Simulation summary

[r2SCAN+rVV10] V2O5·3H2O [C2]: volume = 11 Å³/atom